amorphous InGaZnO_x (In/Ga/Zn molar ratio 3/1/1), Zn atom (bonded to 3 O and 1 H; to 4 O without the defect; 1.69 Å from the defect) at an O vacancy with one H 2.2 Å away (charge -1; as H on metal; the missing O was bonded to 2 In and 1 Zn; the metals nearest to the vacant site are In at 1.6 Å, Zn at 1.7 Å, In at 2.4 Å, Ga at 3.3 Å and In at 3.5 Å)
functional: r²SCAN
remark: not checked against measurements; a learned potential made the glass; it may ionize in a larger cell; metals trap two of the electrons, and in HSE06 such forms are almost never as stable as charge +1; without the cell's charged background, about 0.2 eV higher per unit of positive charge; with the core hole its sign may differ
initial-state Zn 1s core-level binding energy shift relative to the Zn average in the defect-free film: 0.60 eV
initial-state contribution to the Zn 1s binding energy shift, referenced to the same atom with no defect present: 0.57 eV

α-cristobalite SiO2(101) with 4.9 single silanols per nm², band of the symmetric Mo-Cl stretch of Cl bonded to Mo (one mode per cell) at the reacting site before the step O-MoCl4* + BEt3 → O-MoEtCl3* + BEt2Cl (earlier: MoCl5 binds at O-H and loses Cl as HCl), 1.6 nm² cell
functional: r²SCAN+rVV10
avg. bond length (stretching bonds): 2.256 angstrom
Cartesian IFC between the bonded atoms in the bond direction: 13.9 eV/Å²

bare, unpassivated (0001) surface of the α polymorph of Al2O3, C atom (bonded to 3 H and N) of intact adsorbed HNEtMe, coverage 0.73 per nm²
functional: PBEsol ΔSCF on r²SCAN+rVV10 geometries
remark: not checked against measurements
core-level C 1s binding-energy shift (relative to C bonded to 3 H and N in gaseous HNEtMe): 0.15 eV

Sb6 cluster adsorbed on clean MgO(100), unreacted with the surface
functional: r²SCAN+rVV10
remark: this method missed its lab check; the flat form isn't level
relative energy of the upright or heaped isomer with respect to the flat-lying isomer: -1.77 eV

F-covered Rh(111) at a coverage of 24.1 F atoms/nm², starting from the clean surface, 0.75 nm² cell
functional: r²SCAN+rVV10
remark: a rebuilt layer, which a real surface needn't reach; r2SCAN+rVV10's magnetism here may be an artefact
number of cleaved back bonds in the supercell: 29

Mg atom at the [1-210]-axis symmetric tilt grain boundary on the (20-21) plane of hcp Ru, substituting for Ru 2.2 Å from the boundary plane, one solute atom per 0.72 nm²
functional: r²SCAN
remark: this method missed its lab check
segregation energy from substitutional solution in bulk ruthenium (negative when the solute is bound): -0.29 eV

osmium (Os) in P63/mmc, substitutional Sb atom (SbOs)
functional: optB86b-vdW on r²SCAN geometries
remark: not checked against measurements
Sb defect formation energy (reference: elemental bulk Sb): 2.40 eV

wurtzite ZnO with Be on 25% of the cation sites, (0001) film at 0% biaxial strain, one quasi-random Zn36Be12O48 cell, uniform polarization reversal through the layered hexagonal structure
functional: LDA
remark: the same calculation in r2SCAN+rVV10 missed its lab check; real films switch at far lower fields
ideal coercive field from the steepest point of the switching energy profile, forward: 33.1 MV/cm
intrinsic switching field from the maximum slope of the energy path, backward: 34.7 MV/cm

the reaction Si3H8* → SiH3SiHSiH3* + H* on Si-terminated NiSi2(111) precovered with 1.7 PF3 per nm², 1.15 nm² cell
functional: RPBE//rev-vdW-DF2
remark: not checked against measurements; an adsorbed state may be short-lived
ΔE of reaction with adsorbates at infinite separation: -0.83 eV

the aqueous equilibrium [Sb(OH)6]⁻ + C6H8O7 ⇌ [Sb(C6H5O7)(OH)3]⁻ + 3 H2O, ligand, in any protonation state: citrate
functional: PBE0-D3(BJ)/SMD//B3LYP-D4 with no outer waters
remark: not checked against measurements, and ωB97M-V/SMD's mean absolute error on binding constants is 9.3 log units
log10(Keq) at T = 25 °C: 12.8

hexagonal La2O3 in P-3m1, Hf on La's site next to interstitial O, charge 0, spin 1/2, about Cs symmetry, nucleus: Hf with 5 O at 2.00 to 2.11 Å, part of the defect, 3.32 Å from the atom with the most spin
functional: HSE
remark: this charge is never the stable one
site spin magnetisation (Voronoi-cell integration): 0.000 electrons
integrated d spin density inside the atomic PAW sphere: -0.002 electrons

polar Pca2_1 ZrO2(001) slab between the (110) faces of two tungsten electrodes shorted together, 8 cation planes thick, bcc W strained to fit the film, abrupt single-domain model, polarization counted from cubic fluorite, with 1/2 O added and 1/2 H added for each outermost cation at its top interface
functional: PBEsol on r²SCAN+rVV10 geometries
remark: not checked against measurements; such voltages were far off in lab checks, mostly with the wrong sign
built-in potential difference at zero D field (electron SBH, top minus bottom): -0.30 V